We ran r2SCAN+rVV10 on niobium triselenide (NbSe$_{3}$) [#11] and found that its elastic modulus c$_{11}$ is 183 GPa, its elastic modulus c$_{12}$ is 25.9 GPa, its elastic modulus c$_{13}$ is 17.1 GPa, its elastic modulus c$_{22}$ is 170 GPa, its elastic modulus c$_{23}$ is 21.0 GPa and its elastic modulus c$_{33}$ is 64.5 GPa.
When CrInAsO$_{6}$ [#102] is calculated with r2SCAN+U, the elastic modulus c$_{11}$ is 288 GPa, the elastic modulus c$_{12}$ is 189 GPa, the elastic modulus c$_{13}$ is 152 GPa, the elastic modulus c$_{33}$ is 437 GPa, the elastic modulus c$_{44}$ is 53.8 GPa and the elastic modulus c$_{66}$ is 211 GPa.
We ran r2SCAN+U on BiMgCo3O8 [R-3m] and found that its elastic modulus c$_{11}$ is 287 GPa, its elastic modulus c$_{12}$ is 78.6 GPa, its elastic modulus c$_{13}$ is 63.0 GPa, its elastic modulus c$_{33}$ is 209 GPa, its elastic modulus c$_{44}$ is 75.7 GPa and its elastic modulus c$_{14}$ is -8.4 GPa.
When Y5Ta2O12 [C2/m] is calculated with r²SCAN, the elastic modulus c$_{46}$ is 8.5 GPa.
We ran r²SCAN on Ga$_{2}$Au$_{2}$YSr [#164] and found that its elastic modulus c$_{11}$ is 152 GPa, its elastic modulus c$_{12}$ is 54.7 GPa, its elastic modulus c$_{13}$ is 37.7 GPa, its elastic modulus c$_{33}$ is 84.5 GPa, its elastic modulus c$_{44}$ is 27.5 GPa and its elastic modulus c$_{14}$ is 3.8 GPa.
When GaBiO$_{4}$ [#65] is calculated with r²SCAN, the elastic modulus c$_{44}$ is 102 GPa, the elastic modulus c$_{55}$ is 63.5 GPa and the elastic modulus c$_{66}$ is 37.1 GPa.
We ran r²SCAN on Ni$_{6}$Fe$_{2}$Cr [#69] and found that its elastic modulus c$_{11}$ is 249 GPa, its elastic modulus c$_{12}$ is 146 GPa, its elastic modulus c$_{13}$ is 162 GPa, its elastic modulus c$_{22}$ is 254 GPa, its elastic modulus c$_{23}$ is 154 GPa and its elastic modulus c$_{33}$ is 284 GPa.
We ran r²SCAN on RhNiMg$_{2}$ [#225] and found that its elastic modulus c$_{11}$ is 167 GPa, its elastic modulus c$_{12}$ is 88.3 GPa and its elastic modulus c$_{44}$ is 80.8 GPa.
We ran r²SCAN on Au$_{2}$Ca$_{2}$AsP [#187] and found that its elastic modulus c$_{11}$ is 165 GPa, its elastic modulus c$_{12}$ is 89.5 GPa, its elastic modulus c$_{13}$ is 28.5 GPa, its elastic modulus c$_{33}$ is 90.4 GPa and its elastic modulus c$_{44}$ is 26.8 GPa.
We ran r2SCAN+U on GdNiO2 [C2/m] and found that its elastic modulus c$_{46}$ is -6.8 GPa.
When CoHf$_{6}$Ge$_{2}$ [#189] is calculated with r²SCAN, the elastic modulus c$_{11}$ is 227 GPa, the elastic modulus c$_{12}$ is 84.5 GPa, the elastic modulus c$_{13}$ is 113 GPa, the elastic modulus c$_{33}$ is 177 GPa and the elastic modulus c$_{44}$ is 96.4 GPa.
When Ir$_{2}$Ni$_{4}$Sr$_{3}$ [#12] is calculated with r²SCAN, the elastic modulus c$_{46}$ is 15.2 GPa.
We ran r²SCAN on PbSr$_{2}$ [#62] and found that its elastic modulus c$_{11}$ is 32.6 GPa, its elastic modulus c$_{12}$ is 16.8 GPa, its elastic modulus c$_{13}$ is 14.0 GPa, its elastic modulus c$_{22}$ is 48.7 GPa, its elastic modulus c$_{23}$ is 21.7 GPa and its elastic modulus c$_{33}$ is 48.4 GPa.
We ran r2SCAN+U on Mn$_{4}$Sr$_{3}$BaO$_{12}$ [#187] and found that its elastic modulus c$_{11}$ is 250 GPa, its elastic modulus c$_{12}$ is 83.1 GPa, its elastic modulus c$_{13}$ is 63.2 GPa, its elastic modulus c$_{33}$ is 309 GPa and its elastic modulus c$_{44}$ is 61.7 GPa.
We ran r²SCAN on In$_{4}$IrNiSc$_{2}$ [#38] and found that its elastic modulus c$_{11}$ is 121 GPa, its elastic modulus c$_{12}$ is 106 GPa, its elastic modulus c$_{13}$ is 81.4 GPa, its elastic modulus c$_{22}$ is 132 GPa, its elastic modulus c$_{23}$ is 83.6 GPa and its elastic modulus c$_{33}$ is 147 GPa.
We ran r2SCAN+rVV10 on SnGe6Se8 [R-3] and found that its elastic modulus c$_{15}$ is 0.3 GPa.